Task: estimate the HSE06 hybrid DFT result for a (110) slab of ZnCN2 (zinc cyanamide) (I-42d, No. 122) (9.3 Å film).
Answer: average nearest-neighbor distance 1.394 Å, slab thickness between the outermost nuclei 7.914 Å and smallest interatomic separation 1.184 Å